{"formula": "chlorine substituting for oxygen in amorphous InGaZnO4 generated with a cooling rate of 270 K/ps", "xc": "DFT-HSE06", "remark": "a learned potential made the glass; not checked against measurements", "standard deviation over sites of the Fermi level, counted upwards from the conduction band minimum, at which the ion takes two electrons and parts into a neutral O vacancy and a distant ion (charge +1) [eV]": 0.39}
{"formula": "Cl on O's site in amorphous In-Ga-Zn oxide (In:Ga:Zn = 3:1:1)", "xc": "DFT-r2SCAN", "remark": "a learned potential made the glass; not checked against measurements; some of the neutral vacancies are shallow in r2SCAN, and may ionise in a larger cell", "standard deviation over sites of the Fermi level, counted upwards from the conduction band minimum, at which the ion takes two electrons and parts into a neutral O vacancy and a distant ion (charge +1) [eV]": 0.40}